cubic La₂O₃, Zr substituting for La, Wyckoff 8a site, 6-fold coordinated by O, mean neighbour distance 2.45 Å by r²SCAN (remark: this charge state isn't settled) => QTAIM charge of the Zr atom with the defect in the +1 charge state 2.65 e, QTAIM charge of the Zr atom with the defect in the -1 charge state 1.99 e
amorphous ZrF4, top Zr atom (originally bonded to 6 F) carrying 3 OCH3 (the surface has 3 F fewer), 1.39 nm² cell by r²SCAN+rVV10 (remark: a state may be metastable; one site of one small amorphous model) => Bader atomic charge of Zr 2.75 e, total Bader charge of the ligands -1.73 e, displacement of the Zr atom toward the vacuum -0.17 Å, smallest bond length linking the zirconium atom to the surface 2.12 Å, number of bonds still linking the Zr atom to the surface 3